{"formula": "Ag8Cu", "sg": "C2/m", "xc": "DFT (PBEsol)", "formation energy per atom [eV/atom]": 0.03}
{"formula": "MgCd3SeTe3", "sg": "P3m1", "xc": "HSE06 hybrid DFT", "formation energy per atom [eV/atom]": -0.73}
{"formula": "CoAuInSb", "sg": "P2/m, no. 10", "xc": "SevenNet-0 (machine-learned potential)", "formation energy per atom [eV/atom]": -0.01}
{"formula": "MgAlInSiO6", "sg": "R3, no. 146", "xc": "r²SCAN+rVV10", "formation energy per atom [eV/atom]": -2.84}